Calculated properties

alpha-quartz SiO2 in P3221, C on Si's site next to Mg on Si's site, charge -2, C1 symmetry, local vibrational mode: the highest of 4, mainly a stretch of O-C; r2SCAN; fraction of the mode's kinetic energy localized on the defect's C atom: 0.55; modal KE fraction (O neighbour, 1.27 Å from defect C): 0.38; tilt of the defect C atom's oscillation direction away from the c-axis: 40 deg
monoclinic HfO₂, C_O-Zr_Hf pair, charge +3, at a 3-fold site of O, C1 symmetry, local vibrational mode: the 2nd highest of 2, mainly a stretch of O-C; r2SCAN; fraction of the mode's kinetic energy localized on the defect's C atom: 0.64; modal KE fraction (O neighbour, 1.41 Å from defect C): 0.26; modal KE fraction (O neighbour, 1.39 Å from defect C): 0.05
4H-SiC in P63mc, Al on Si's site next to O on C's site, 4H polytype, charge -1, C1 symmetry, local vibrational mode: the only one, mainly a stretch of Si-O, in a phonon gap; r2SCAN (remark: the structure may be metastable in r2SCAN); fraction of the mode's kinetic energy localized on the defect's O atom: 0.30; squared amplitude of the normalized mass-weighted eigenvector on a C atom close to the defect: 0.16; kinetic energy fraction of the mode localized on a Si neighbor at 1.71 Å from the defect O: 0.14; modal KE fraction (Al neighbour, 1.91 Å from defect O): 0.02; tilt of the defect O atom's oscillation direction away from the c-axis: 20 deg
beta-Ga2O3 in C2/m, Ge on Ga's site next to interstitial H, charge 0, at a 4-fold site of Ga, C1 symmetry, local vibrational mode: the 3rd highest of 3, a bend or wag of H across its bonds to Ge and Ga; r2SCAN; fraction of the mode's kinetic energy localized on the defect's H atom: 0.91
monoclinic ZrO₂ in P2₁/c, N_O-Hᵢ pair, charge 0, at a 3-fold site of O, C1 symmetry, local vibrational mode: the highest of 2, mainly a stretch of N-H; r2SCAN; fraction of the mode's kinetic energy localized on the defect's H atom: 0.94; fraction of the mode's kinetic energy localized on the defect's N atom: 0.06
wurtzite GaN in P63mc, Si on Ga's site next to interstitial N, charge 0, Cs symmetry, local vibrational mode: the 2nd highest of 11; r2SCAN; fraction of the mode's kinetic energy localized on the defect's N atom: 0.61; fractional contribution to the kinetic energy of the mode from one nitrogen atom located 1.45 Å from the defect nitrogen: 0.23; fraction of the mode's kinetic energy localized on the defect's Si atom: 0.12; tilt of the defect N atom's oscillation direction away from the c-axis: 68 deg
alpha-Al2O3 in R-3c, C on Al's site next to interstitial H, charge +2, C1 symmetry, local vibrational mode: the 2nd highest of 6; r2SCAN (remark: may depend on the cell's size and k-points); fraction of the mode's kinetic energy localized on the defect's C atom: 0.74; fraction of the mode's kinetic energy on an O atom 1.29 Å from the defect's C (larger fraction of 2 such atoms): 0.12; proportion of the vibrational mode's kinetic energy carried by an O neighbour 1.29 Å away from the C of the defect (lesser share of 2 such neighbours): 0.12; tilt of the defect C atom's oscillation direction away from the c-axis: 90 deg
tetragonal Hf1 O4 Si1 in I4₁/amd, P_Si-Hᵢ pair, charge 0, Cs symmetry, local vibrational mode: the 6th highest of 6, in a phonon gap; r2SCAN; modal KE fraction (O neighbour, 1.63 Å from defect P): 0.42; modal KE fraction (O neighbour, 1.67 Å from defect P): 0.25; fraction of the mode's kinetic energy localized on the defect's P atom: 0.15; fraction of the mode's kinetic energy on an O atom 1.61 Å from the defect's P (larger fraction of 2 such atoms): 0.03; proportion of the vibrational mode's kinetic energy carried by an O neighbour 1.61 Å away from the P of the defect (lesser share of 2 such neighbours): 0.03